* GaInZnO4 in R3m, #160, magnesium on the gallium site: DD-RSH-CAM (remark: a lower state may be missing; the carriers may be the host's own; a charge may not be stable; a further charge may be stable; this method missed its lab check) most positive stable charge state 1 e
* the reaction CH3C(CH2)CH2* → tmm* + H* on Ru(10-15), tmm: trimethylenemethane: harmonic transition-state theory on rev-vdW-DF2 (remark: this method missed its lab check on barriers) log10 of the forward rate constant in s⁻¹ at 200 °C 8.5, log10 of the forward rate constant in s⁻¹ at 300 °C 9.2, log10 of the forward rate constant in s⁻¹ at 400 °C 9.7, base-10 logarithm of the per-site reverse rate constant in s⁻¹ at 300 °C and unit coverages 6.6
* beta-Ga2O3 in C2/m, W on Ga's site, on the Ga site with 6 O neighbours at a mean 2.00 Å, net spin 0 μB at charge +3 and 1 μB at charge +2: HSE06 (remark: from an extrapolated curve; such barriers missed their lab check, and real ones can be far lower) classical electron-capture energy barrier from the crossing of the configuration-coordinate curves, initial charge +3 0.30 eV
* zinc-blende ZnS(110), with one H2S for each top Zn, a third of them split into SH and H, surface S atom (bonded to H and Zn; accepting 2 H bonds from S, donating an H bond to S; level with the surface's top heavy atom; one of 2 alike): r²SCAN on r²SCAN+rVV10 geometries (remark: the surface is metastable, as it has a lower form) Bader charge on S in the ground state -0.44 e, QTAIM charge of S in the presence of the core hole, including the hole's charge -0.34 e, spread of the S 2p3/2 initial-state shifts across like atoms (highest minus lowest) 0.28 eV
* the reaction HCHO* → CH2* + O* on Al/Ni-terminated NiAl(110): RPBE//rev-vdW-DF2 (remark: not checked against measurements) energy of reaction with all species adsorbed separately -0.33 eV
* amorphous SiOCN with 11% H (modelled as Si40O40N18C10H14), reaction Si-O + NH3 → Si-NH2 + H-O of one molecule with one Si-O bond, at one 1.64 Å bond picked as typical, with the attacked Si bonded to 4 O, and the leaving O to 2 Si at an angle of 114° to the bond: PBE0-D3(BJ) on r²SCAN+rVV10 geometries (remark: the glass is a bond-switching model; the search may have missed a lower form) calculated E_LUMO − E_HOMO at Γ for the TS cell 6.69 eV
* SiC in P63mc, single Shockley stacking fault (3,1) on (0001), 4H polytype, Zhdanov numbers counted towards the Si face, with 2×10²⁰ free holes per cm³: HSE06 on r²SCAN geometries (remark: not checked against measurements) planar fault energy 14.3 mJ/m²
* TiSi2 in Fddd, #70, random substitution of silicon by carbon, c = 11.9/100 per lattice site, or 18% relative to Si sites only: r²SCAN on PBEsol geometries (remark: the lattice partly rebuilt itself on relaxing) N(EF) 0.39 states/(eV atom)
* amorphous 4:2:3 indium-gallium-zinc oxide, O atom (bonded to 2 Ga and 1 Zn at 1.85 to 1.89 Å), pristine, quenched model 6: HSE06 on r²SCAN geometries (remark: such values missed their lab check; a learned potential made the glass) C_Q (e²qQ/h) of ¹⁷O 5.01 MHz
* O-vacancy defect near the Al2O3–In0.5Ga0.5As(001) (cation-terminated) interface, 0.1 Å into the In0.5Ga0.5As from interface 1, the upper cation-terminated (001) face of In0.5Ga0.5As against Al2O3, total charge +2, reaction: H in the O vacancy + H on a nearby anion → the vacancy + H2: HISS + transition-state theory with a kT/h prefactor (remark: one path at one site in one model; the products have a lower arrangement; not checked against measurements) log10 k_−1 (k_−1 in s⁻¹, reverse step, ZPE-corrected) at 125 °C 10.4, log10 k_−1 (k_−1 in s⁻¹, reverse step, ZPE-corrected) at 400 °C 11.6
* germanium dangling bond with two Ge neighbors and one O neighbor, near the interface between Ge(001) and Al2O3, 0.3 Å into the Ge from interface 2, the lower (001) face of Ge against Al2O3, total charge +1, reaction: Ge-H → bare Ge + H in a nearby bond: r²SCAN (remark: one path at one site in one model; a route with other bond changes is lower; a carrier stays in the bands, so the reacting atoms have another charge; only H's modes are counted; not checked against measurements) zero-point energy correction to the forward activation energy, with hydrogen -0.078 eV, forward-barrier shift from zero-point motion with deuterium -0.056 eV, ZPE correction to the reverse activation energy (H) -0.054 eV, change in reverse barrier height due to zero-point energy, D case -0.038 eV, ΔZPE of reaction for H -0.024 eV, ΔE_ZPE (reaction, D) -0.017 eV
* gas-phase dissociation InMe2(NH2) → InMe(NH2) + CH3: CCSD(T)//ωB97X-D3(BJ) (remark: not checked against measurements) bond strength (BDE, 0 K) 2.75 eV
* H loss from H2O* to give OH* and H* on the Al-terminated (100) facet of RuAl already carrying 20.5 O adatoms per nm², slab cell with a surface area of 1.07 nm²: harmonic transition-state theory on r²SCAN+rVV10//rev-vdW-DF2 (remark: the same calculation in rev-vdW-DF2 missed its lab check on clean surfaces' barriers; the surface itself rearranges; an adsorbed state may be short-lived; the layer rearranges into a higher form than its reference, and a lower one may exist; the layer has a lower arrangement that the search missed; the barrier may be too high, as the path starts above the reactants' lowest state; may include a further rebuilding of the surface) base-10 logarithm of the per-site reverse rate constant in s⁻¹ at 300 °C and unit coverages -26.4
* aqueous cleavage of the Si-O bond of Si(OSi(OH)3)F2-OSi(OH)3 (a cluster model of SiO2) by F⁻, 1 M etchant, 3 more waters treated explicitly, associative channel: ωB97M-V/C-PCM//B3LYP-D4 (remark: this method missed its lab check; in ωB97M-V/SMD it lies below a neighboring minimum, so is no barrier from that side) TS4 Gibbs energy ΔG referenced to the separate reactants at 25 °C (transfer of hydrogen) 17.5 kJ mol⁻¹, free energy of TS5 (Si-O bond breaking) at 25 °C with respect to the separated reactants 12.8 kJ mol⁻¹
* amorphous 5:1:6 indium-gallium-zinc oxide, O atom (bonded to 3 In and 1 Zn; to 2 In and 1 Zn without the defect; 2.79 Å from the defect) at interstitial H (charge -1; as a hydroxyl; nearest metals Zn at 2.1 Å, In at 2.4 Å, Zn at 2.5 Å, Zn at 2.6 Å and Zn at 2.9 Å): LAK on r²SCAN geometries (remark: such values missed their lab check; a learned potential made the glass; the structure isn't a minimum in HSE06; it may ionize in a larger cell; metals trap two of the electrons, and in HSE06 such forms are almost never as stable as charge +1; includes a lasting rearrangement of the glass) C_Q (e²qQ/h) of ¹⁷O -1.41 MHz
* reaction Co(EtCp)* → Co* + (EtCp)* on Co(0001): harmonic transition-state theory on RPBE//rev-vdW-DF2 (remark: the saddle has no imaginary mode on a rigid slab) log10 of the forward rate constant in s⁻¹ at 200 °C -1.6, log10 of the forward rate constant in s⁻¹ at 300 °C 0.8, log10 of the forward rate constant in s⁻¹ at 400 °C 2.5, base-10 logarithm of the per-site reverse rate constant in s⁻¹ at 300 °C and unit coverages 7.1
* anatase TiO2 with 2 In for Ti and 2 Cl for O in 8 formula units, lowest arrangement found, stress-free, space group Cm, the ideal anatase cell's axes a ≤ b, single domain at 0 K and fixed strain: r²SCAN+rVV10 with PBEsol's Born charges and ε∞ (remark: this method missed its lab check; the anatase cell is probably only metastable) mean zero-frequency dielectric permittivity ε(0) 16.6, zero-frequency relative permittivity along a 19.9, b-axis static k value 13.3, static permittivity εc 16.6
* GaAs, indium on the gallium site: r²SCAN Q_Bader(In), q = 0 0.82 e
* interstitial H near the GeO2/Ge(001) interface, within amorphous GeO2, 0.8 Å off interface 1, attached to 1 O in charge state q = +1, to 1 O in charge state q = -1: HSE06 (remark: one site in one model; the H stays a proton, with its electrons on the stack's own atoms; this method missed its lab check) isotropic part of the 73Ge hyperfine tensor at the atom with the largest spin, charge state 0 -301.9 MHz
* sinoite (Si2N2O), boron on the silicon site, charge +1, spin 1, about C1 symmetry, nucleus: O with 1 B at 1.42 Å and 1 Si at 1.64 Å, 2.49 Å from the atom with the most spin: r²SCAN on HSE06 geometries quadrupolar coupling constant χ of oxygen-17 -6.11 MHz, net unpaired spin inside the atomic Voronoi polyhedron 0.097 electrons
* gas-phase DEA reaction TiH2F + e⁻ → TiH2⁻ + F: ωB97M-V//ωB97X-D3(BJ) (remark: not checked against measurements; an electronic state is unsure; a ground state's spin is unsure) thermochemical reaction threshold ΔE(0 K) 5.71 eV
* gas-phase transition state leading from CH3CH2OH + Si(OH)(OSiH3)3 to H2O + Si(OSiH3)3(OCH2CH3), singlet path; second reactant: a molecular model of a lone silanol; surface modeled: silica: ωB97X-D3(BJ) absolute frequency of the imaginary mode 938 cm^-1, net Hirshfeld charge on the first reactant moiety 0.21 e
* gas-phase reaction Al(C2H5)Cl2 → Al(C2H5)Cl + Cl: r²SCAN+rVV10//PBE0-D3(BJ) (remark: not checked against measurements) molar reaction enthalpy at 298 K 488.6 kJ mol⁻¹
* a-SiO2 with a surface OH coverage of 4.1 per nm², reaction C2H3O2* + NH3 → AcOH + NH2* at a full inhibitor layer of acetic acid (bound by AcOH + OH* → C2H3O2* + H2O; 3.4 per nm²), in-plane cell area 1.45 nm²: r²SCAN+rVV10 (remark: one patch of a glass that a learned potential made; the slab has a lower form) Bader charge of the reacting Si atom at the transition state 3.32 e, Bader charge of the reacting N atom at the transition state -1.48 e, Bader charge of the reacting H atom at the transition state 0.59 e